TiMn5Al4 (space group P4/mmm) by r2SCAN -> Re(ε) at 633 nm 1.2, ε″(633 nm) 19
hexagonal La4TeS3 (space group P6_3/mmc) by r2SCAN+rVV10 -> Re(ε) at 633 nm -2.4, ε″(633 nm) 2.3
Sc3Ag3Ge2Si (space group P-62m) by r2SCAN -> Re(ε) at 633 nm 8.6, ε″(633 nm) 19
Rh6ZnAs4 (space group P-6m2) by r2SCAN -> Re(ε) at 633 nm 6.1, ε″(633 nm) 20
Zr6CoPd2 (space group P-62m) by r2SCAN -> Re(ε) at 633 nm -5.9, ε″(633 nm) 24
tetragonal Ag3Pd (space group I4/mmm) by r2SCAN -> Re(ε) at 633 nm -7.8, ε″(633 nm) 10
La2Rh3PtSi4 (space group P-4m2) by r2SCAN -> Re(ε) at 633 nm -1.9, ε″(633 nm) 13
monoclinic Zr4CSe5 (space group C2/m) by r2SCAN -> Re(ε) at 633 nm 12, ε″(633 nm) 9.5
orthorhombic TcPaH5 (space group Immm) by r2SCAN -> Re(ε) at 633 nm 14, ε″(633 nm) 16
orthorhombic Zn5CuRh6 (space group Immm) by r2SCAN -> Re(ε) at 633 nm -2.0, ε″(633 nm) 11
La3Rh4Ga4 (space group I-43m) by r2SCAN -> Re(ε) at 633 nm 2.8, ε″(633 nm) 15
FeNiAu2 (space group P4mm) by r2SCAN -> Re(ε) at 633 nm -8.1, ε″(633 nm) 17
tetragonal MgLa2CaO (space group P4/mmm) by r2SCAN+rVV10 -> Re(ε) at 633 nm -6.2, ε″(633 nm) 14
cubic Zn6CuNiBa2 (space group Fm-3m) by r2SCAN -> Re(ε) at 633 nm 10, ε″(633 nm) 26
Sr4MgFe3O12 (space group Im-3m) by r2SCAN+U -> Re(ε) at 633 nm 5.9, ε″(633 nm) 3.0
tetragonal Rh5ScY4 (space group P4/mmm) by r2SCAN -> Re(ε) at 633 nm -4.7, ε″(633 nm) 9.3
hexagonal Ga2Ni4HfSc (space group P-6m2) by r2SCAN -> Re(ε) at 633 nm -0.97, ε″(633 nm) 13
Ta3Nb7 (space group C2/m) by r2SCAN -> Re(ε) at 633 nm -2.0, ε″(633 nm) 13
trigonal ScCa2S3 (space group P-3m1) by r2SCAN -> Re(ε) at 633 nm 0.37, ε″(633 nm) 1.4
BaPt2CuZn4 (space group R-3m) by r2SCAN -> Re(ε) at 633 nm -12, ε″(633 nm) 13
orthorhombic SnIn4Ca3 (space group Cmcm) by r2SCAN -> Re(ε) at 633 nm 3.1, ε″(633 nm) 28
tetragonal SnPd7Ge2 (space group I4/mmm) by r2SCAN -> Re(ε) at 633 nm -5.0, ε″(633 nm) 19
orthorhombic iridium monoboride (space group Cmcm) by r2SCAN -> Re(ε) at 633 nm 18, ε″(633 nm) 17
orthorhombic RuYSi (space group Pnma) by r2SCAN -> Re(ε) at 633 nm 4.4, ε″(633 nm) 18
orthorhombic Zn2AuAgCa (space group Imm2) by r2SCAN -> Re(ε) at 633 nm -19, ε″(633 nm) 10
Sr2Pd3Sn4Bi (space group P-4m2) by r2SCAN -> Re(ε) at 633 nm -5.1, ε″(633 nm) 15
Gd2Mo2C3 (space group C2/m) by r2SCAN -> Re(ε) at 633 nm 1.2, ε″(633 nm) 15
MnRh5Ga4 (space group P4/mmm) by r2SCAN -> Re(ε) at 633 nm 4.8, ε″(633 nm) 19
trigonal SnIn6Ba2 (space group P-3m1) by r2SCAN -> Re(ε) at 633 nm -10, ε″(633 nm) 20
Ti2Pd5Pt (space group Pbam) by r2SCAN -> Re(ε) at 633 nm 7.2, ε″(633 nm) 55
tetragonal AlV2Sb3 (space group P-4m2) by r2SCAN -> Re(ε) at 633 nm 16, ε″(633 nm) 24
tetragonal AuV7 (space group I4/mmm) by r2SCAN -> Re(ε) at 633 nm -5.5, ε″(633 nm) 25